With r²SCAN, we obtain for titanium molybdenum carbide (Ti₄MoC₄) (space group I4/m) a K0 of 230 GPa. With r2SCAN+U, we obtain for spinel CoFe₂O₄ (space group Fd-3m) a V/N of 10.8 Å^3/atom. With derived from r2SCAN and from diffusion Monte Carlo on cohesion (with LDA's fixed nodes), we obtain for magnesium zirconium oxide (MgZr₂O₅) (space group Cmcm) a cohesive energy per unit volume from diffusion Monte Carlo of 0.515 eV/Å³. With r²SCAN, we obtain for RbCoF3 (space group P63/mmc) (remark: the magnetic order is undecided) a maximum magnetic moment on an individual atom of 2.61 μB and a Js of 0.00 T. In the lab, RbCoF3 (phase not stated) shows an ordered moment of 3 μB (for Co, 4.2 K). Calculations on GdFeAl₄ intermetallic (space group P2₁/m) with r²SCAN yield a total magnetic moment per atom of 0.00 μ_B/atom. With r²SCAN, we obtain for the (120) face of hafnium telluride (Hf₅Te₄) (space group I4/m) a workfunction of 3.44 eV. Calculations on yttrium zirconium nitride (Y₂ZrN₃) (space group P-3m1) with r²SCAN yield a V/N of 13.6 Å^3/atom. With r²SCAN, we obtain for CaCu5-type LaNi₅(11-21) a surface energy σ of 1.81 J m-2. Calculations on B2 FeCo with r²SCAN yield a formation energy of -0.22 eV/atom. Calculations on thorium palladium silicide (Th₂PdSi₃) (space group Fmmm) with r²SCAN yield a K0 of 129 GPa. With rev-vdW-DF2, we obtain for As1 Hg1 Sb1 (space group R3m) a density of 7.42 g/cc, an energy relative to the most stable decomposition products of 60 meV atom⁻¹ and a total density of states (TDOS) at EF of 0.17 per eV per atom. With r2SCAN+rVV10, we obtain for the (10-1) face of (C₄H₄N₂)(C₂I₂) (space group P-1) a surface energy σ of 0.21 J m-2.